At the r2SCAN meta-GGA level, BiPdSnO6 (P-31c) shows a shear modulus of 71.2 GPa, a Young's modulus of 184 GPa, a Poisson ratio of 0.29, a density of 7.74 g/cm³, a hydrostatic bulk modulus of 143 GPa and a universal anisotropy index of 0.54.

According to r2SCAN meta-GGA, Y12InGa6 (Im-3) has a highest NQR line (Ga) of 6.26 MHz.

According to r2SCAN+rVV10, K2AuVS4 (Fddd) has a mean Bader charge (K) of 0.85 e, a mean Bader charge (Au) of 0.02 e, a mean Bader charge (V) of 1.56 e and a mean Bader charge (S) of -0.82 e.

According to r2SCAN meta-GGA, Ba3WN4 (Pnma) has a calculated least direct gap of 2.49 eV and a calculated band gap with spin-orbit coupling of 2.47 eV.